DFT results

formula; system; functional; remark; E_sol(Nb), monoclinic NbON consumed, monoclinic ZrO2 released [eV per Nb]
unsupported (001) nanosheet comprising 6 cationic layers of m-ZrO2 (P21/c); 2×1 cell, bare, doped with 1 Nb for Zr and 1 N for O per 54 Å² cell, dopants in the second cation layer; one-shot HSE06 on r2SCAN+rVV10 orbitals and geometries; not checked against measurements; 0.323